Simulation summary

## pyrochlore La2Hf2O7
DD-r2SCANH with spin-orbit coupling results
theoretical VBM–CBM gap: 6.86 eV
measured: La2Hf2O7 (pyrochlore, Fd-3m): optical gap = 5.55 eV (film, indirect, annealed at 950 C, transmittance Tauc plot)

## calcium-ferrite-type CaCo2O4
r2SCAN results
volume per atom: 9.3 Å³/atom

## hexagonal ScMn6Ge6 (P6/mmm)
r2SCAN+DMFT at 600 K with a fixed double counting results
resistivity change with the assumed scattering rate scaled by 0.1: 6 %
paramagnetic PF (DMFT, 600 K): 0.1 μW/(cm K²)
electronic thermal conductivity κe in the paramagnetic state at 600 K from DMFT: 8.6 W m-1 K-1

## Sr3Ge2As4 (P21/c)
r2SCAN+rVV10 results
E_form: -0.97 eV per atom

## monoclinic Bi2ScS4Cl (C2/m)
r2SCAN's bands fitted to HSE06's (with spin-orbit coupling) results
HSE06+SOC band gap of the bands used: 1.97 eV

## monoclinic Pt4Ag7 (Cm)
PBEsol results
K0: 169 GPa

## orthorhombic PbHfS3 (Pnma)
HSE06+D3 results
theoretical minimum direct band gap: 1.82 eV
bandgap calculated with spin–orbit coupling (SOC): 1.62 eV
density: 7.15 g/cc
energy above the lowest-energy combination of other phases: -23 meV/atom
measured: density = 6.84 g/cm³ (orthorhombic, X-ray density)

## FeCrTeO6 (P42nm), temperature: 300
Boltzmann equation in PET-OMat, on a structure that the potential relaxed and DFT didn't results
remark: without scattering by spins
average κL at room temperature (MLIP, BTE): 22.47 W m-1 K-1
highest principal lattice thermal conductivity at room temperature from the Peierls–Boltzmann equation with a machine-learned force field: 26.64 W m-1 K-1
Boltzmann-transport lattice thermal conductivity κl along the poorest-conducting direction at room temperature from a machine-learned force field: 20.38 W m-1 K-1
max/min LTC anisotropy at room temperature (MLIP-BTE): 1.31
average isotopically pure lattice thermal conductivity at room temperature (BTE, machine-learning potential): 22.92 W m-1 K-1
lattice thermal conductivity along the a axis at room temperature from the Boltzmann transport equation with a machine learning interatomic potential: 20.38 W m-1 K-1

## monoclinic Cu2Ga2Te3S (C2)
r2SCAN results
r2SCAN phonon thermal conductivity in the a direction at room temperature from Boltzmann transport theory: 7.50 W m-1 K-1
component of the lattice thermal conductivity tensor along b at room temperature (DFT-r2SCAN, BTE): 7.02 W m-1 K-1
κph ∥ c (300 K, BTE, r2SCAN): 6.97 W m-1 K-1
Λ50 at room temperature (phonon BTE, r2SCAN): 114.5 nm
κL (avg., isotopically pure, 300 K, r2SCAN-BTE): 7.28 W m-1 K-1
τ_4ph⁻¹/τ_tot⁻¹ for heat-carrying modes (r2SCAN-BTE, T = 300 K): 12.2 %

## Ga2AsP (P-4m2), (001) surface
r2SCAN results
γ_surf: 1.01 J m⁻²

## monoclinic CuSn2As3 (Cc)
r2SCAN+rVV10 results
E_form: -0.09 eV per atom

## CdBeSe2 (I-42d)
r2SCAN+rVV10 results
magnetic moment: 0.00 μB/atom

## Sr3Ni2O5 (Immm)
the Bethe-Salpeter equation for an X-ray absorption spectrum (on r2SCAN's bands) results
remark: at one of O's 3 sites
X-ray absorption cross section at the first maximum of the oxygen K edge from the Bethe–Salpeter equation: 0.99 Mb

## rhombohedral W3Mn20C6 (R-3m)
r2SCAN results
E_form: 0.09 eV per atom

## orthorhombic Zn2GeSiN4 (Pmn21)
HSE06 results
volume per atom: 10.8 Å³/atom

## orthorhombic CsMgVF6 (Imma), temperature: 300, mass of: Mg, mass: 50.9
Boltzmann equation in r2SCAN+U, with Mg's mass set to 50.9 results
remark: without scattering by spins
orientation-averaged phonon thermal conductivity at room temperature from the Boltzmann transport equation using r²SCAN+U and a modified mass for one element: 1.50 W m-1 K-1
phonon thermal conductivity κph in the best heat-conducting direction at room temperature with the mass of one atomic species altered (Boltzmann transport, r2SCAN with a Hubbard U correction): 1.56 W m-1 K-1
κ_lat along the lowest-conductivity axis (T = 300 K, BTE, r²SCAN+U, mass of one atomic species changed): 1.43 W m-1 K-1
lattice thermal conductivity anisotropy ratio κ_max/κ_min at room temperature (BTE, r2SCAN+U, one element's mass changed): 1.10
mean lattice thermal conductivity κl at room temperature with all elements monoisotopic and one assigned a different mass (Boltzmann transport, r2SCAN with a Hubbard U): 1.51 W m-1 K-1
κ_lat(300 K) along the a axis from the BTE with r2SCAN+U force constants and mass substitution on one element: 1.52 W m-1 K-1